formula	space group	system	method	result
PbS$_4$Sn	P2$_1$/c	-	PET-OMat-S (machine-learned potential)	B$_0$ 39 GPa
CoSe$_2$Ti$_3$Zr$_3$	P$\bar{6}$2m	-	LDA (VWN)	electronic density of states near the Fermi level (within about 0.2 eV) 0.786 states/eV per atom
CGePb$_2$	P$\bar{4}$m2	-	hybrid DFT (HSE06)	calculated energy gap 0.00 eV
GeLa$_2$Ru$_2$Si	P4mm	pressurized to 4 GPa	DFT-PBEsol	electronic density of states near the Fermi level (within about 0.2 eV) 0.754 states/eV per atom